Calculated properties

- non-crystalline SiO$_2$ with 4.1 F atoms per square nanometre, ligand transfer F* + AlH(CH3)2 → H* + AlF(CH3)2, which hands H to a top Si atom (originally bonded to 3 O and 1 F), 1.45 nm² supercell: ωB97M-V//r2SCAN+rVV10 (remark: r2SCAN+rVV10 missed its lab check on barriers; a higher saddle may lie on the way; one patch of a glass that a learned potential made; the surface is metastable, as it has a lower form) activation barrier (from the adsorbed state) 0.47 eV, transition-state energy (relative to the separated reactants) -0.24 eV, reverse barrier (from the adsorbed products) 0.53 eV, overall barrier (largest rise from any state to a later one, desorption included) 0.47 eV